First-principles data

crystal  space group  system  theory  result  expt.
CsSiN2H  #15  -  r²SCAN+rVV10  magnetic moment 0.0 Bohr magnetons per atom  -
silicon doped with phosphorus at a concentration of 8.5×10¹⁴ cm⁻³  -  -  effective-mass theory with HSE06 parameters and dopant level, in ionisation statistics  temperature at which carriers freeze out 58.8 K  -
stannite Cu2ZnSiTe4  #121  -  r²SCAN+rVV10  ρ_calc 5.80 g/cm³; formation energy with respect to competing phases 9 meV per atom; cohesion energy 3.30 eV/atom  density 5.77 g/cm³ (stannite, 300 K, X-ray)
(100) half-Heusler LaAuPb surface  -  another cut  r²SCAN  surface energy 1.0 J/m^2  -
CsYCu2P2  #164  -  BEEF-vdW  magnetic moment 0.0 Bohr magnetons per atom  -
F/H/OLi-terminated diamond (111) (1:1:1, ε = +3%)  -  -  Ours   (r²SCAN)  ionization potential (IP) 2.36 eV; electron affinity χ -1.83 eV  -
InSe:Cd ([Cd] = 10^17.68 cm⁻³, growth temperature 650 °C, anion share 0.77)  -  -  VASP (PBEsol with hybrid band edges)  log₁₀(p/cm⁻³) 1.023; log10(compensating charge concentration [cm^-3]) 17.93; log₁₀ of the solubility C_sol in cm⁻³ 18.45; solute supersaturation Δμ -0.234 eV  -
TlSrBr3  #63  -  r²SCAN+rVV10  volume per atom 35 Å³/atom  -
(10-11) Rh4P3Te5 surface  #146  -  PET-MAD, on a structure that it relaxed and DFT didn't  MLIP adsorption energy E_ads of C at the MLIP-relaxed geometry 3.56 eV; MLIP adsorption energy of CH3 (MLIP-relaxed structure) -0.33 eV; carbon adsorption energy minus CH3 adsorption energy, relaxed and evaluated with a machine-learning interatomic potential 3.88 eV  -
Ba3Al5  P63/mmc  (0001) surface  GGA-PBE  surface energy 0.4 J/m^2  -
LaCuAsP  #129  -  GGA-PBEsol  heat of formation -1.0 eV/atom  -
tetragonal MnCuAs  -  -  r²SCAN  heat of formation -0.2 eV/atom  -